| crystal | space group | case | functional | result |
|---|---|---|---|---|
| InGa2BP4 | P3m1 | on the lattice of InGa2BAs4 | GGA-PBE | average nearest-neighbor distance 2.356 Å; mean first-shell distance at the P site 2.453 Å |
| TiNbSi4 | Pmma | -4.5% biaxial strain in the (001) plane, other dimensions held | r2SCAN meta-GGA | average nearest-neighbor distance 2.408 Å; min. Si–1NN distance 2.328 Å; longest Si bond length in the first coordination shell 3.064 Å |